r²SCAN run on vacant O site near the junction of GeO2 with the (001) surface of Ge, 5.1 Å into the amorphous GeO2 from interface 2, total charge 0, reaction: Ge-Ge + H2O → Ge-OH + H-Ge (remark: one path at one site in one model; may include a change elsewhere in the stack; not checked against measurements) finished: energy of the initial state relative to the neutral site alone and H2O in the gas = -0.55 eV, energy of the final state relative to the neutral site alone and H2O in the gas = -1.17 eV
HSE06 run on near-interface Si-O bond in nitrided SiO2 on Si(001), 0.9 Å into the amorphous SiO2 from interface 1, total charge 0, reaction: among the atoms of Si-O + H2O, a step that breaks O-H and forms Si-O and O-H (remark: one path at one site in one model; the reactants have a lower arrangement; not checked against measurements) finished: energy of the initial state relative to the neutral site alone and H2O in the gas = -0.05 eV